{"formula": "Na3MoO4Cl", "sg": "P4/nmm, #129", "case": "element: Na, temperature: 600, vacancies: 2", "xc": "PET-MAD, by classical dynamics", "activation energy of Na's diffusion with 2% of its sites empty, in dynamics under a universal potential [eV]": 0.49}